With DFT (r2SCAN), we obtain for Ni6Pd (space group I4/mmm) a mean density of states in a window of roughly ±0.4 eV centred on EF of 1.196 states/eV per atom, a DOS spin polarization near EF of -74.09 % and a maximum site-projected spin moment of 0.837 μB.
With DFT-PBEsol, we obtain for a neutral Al-site vacancy in Al2Au2Y (space group I4/mmm) (25-atom cell) a mean density of states in a window of roughly ±0.4 eV centred on EF of 0.503 states/eV per atom.